Crystal; Case; Method; Remark; Result
Hacac (enol) on bare TaC(100); 0.78 intact molecules per nm²; r²SCAN+rVV10; -; "adsorption-induced deformation energy of the surface 0.93 eV; molecular deformation energy on adsorption 3.04 eV; interaction term of the adsorption energy, with adsorbate and surface in their deformed geometries -6.04 eV; non-local van der Waals contribution to the adsorption energy -0.64 eV"
rutile-structured SnO₂(110) after surface fluorination to 9.3 F/nm²; ligand transfer F* + Hhfac → hfac* + HF, which hands hfac to a top Sn atom (originally bonded to 5 O and 1 F), lateral cell area of 1.29 nm²; r²SCAN+rVV10; sensitive to the slab's thickness; "Bader charge on the reacting Sn atom in the transition state 2.64 e; Bader charge on the reacting F atom in the transition state -0.77 e; Bader charge on the reacting H atom in the transition state 0.71 e"
(101)-oriented alpha-cristobalite SiO₂ with 4.9 Q3 Si-OH surface sites per nm²; "band of the O-H stretch of weakly hydrogen-bonded OH bonded to Si (mixed with the O-H stretch of OH bonded to Si; the higher in wavenumber of 2 such; one mode per cell) at the reacting site after the step O-SiMe3* + AlMe3 → O-AlMe2* + SiMe4 (earlier: SiMe3(NMe2) binds at O-H and loses NMe2 as HNMe2), lateral cell size 1.6 nm²"; rev-vdW-DF2; "not checked against measurements; the product may have lower forms"; out-of-plane IR intensity per cell 1.4 km/mol
(001)-oriented polar orthorhombic Hf₀.₅Zr₀.₅O₂ (space group Pca2_1) between short-circuited oxygen-terminated IrO₂(100) electrodes; 8 cation planes thick, ordered alloy, rutile IrO2 strained to fit the film, abrupt single-domain model, polarization counted from cubic fluorite, with 1/2 O added and 1/2 H added for each outermost cation at its top interface, polarized toward the top interface, at the interface that the polarization points toward; r²SCAN+rVV10; "not checked against measurements; the film reconstructed here"; "areal density of O-H bonds 3.8 per nm²; shortest length of O-H bonds 0.98 Å; mean length of O-H bonds 0.99 Å"